First-principles data

Task: estimate the SevenNet-l3i5 (machine-learned potential) result for NaMgAgF6 in P312.
Answer: G_Hill 15.99 GPa, VRH-averaged elastic modulus E 41.42 GPa, c11 78.04 GPa, c12 40.62 GPa, c13 21.82 GPa and c33 29.48 GPa

Q: What does PBEsol give for MgGa2O4 in Cmcm?
A: The G_Hill is 89.07 GPa, the VRH-averaged elastic modulus E is 231.1 GPa, the Poisson's ratio (Hill) is 0.297, the isotropic aggregate VP is 7.344 km/s and the S-wave velocity of the polycrystalline material is 3.943 km/s.

Q: What does PET-OMat-S (machine-learned potential) give for ZrRuSn in P-62m?
A: The G_Hill is 60.13 GPa, the VRH-averaged elastic modulus E is 158.8 GPa, the c11 is 228.5 GPa, the c12 is 112.4 GPa, the c13 is 121.6 GPa and the c33 is 170.7 GPa.

Task: estimate the r2SCAN result for Ba2AuAs in Fm-3m.
Answer: G_Hill 22.51 GPa, VRH-averaged elastic modulus E 56.69 GPa, c11 80.57 GPa, c12 18.59 GPa and c44 18.13 GPa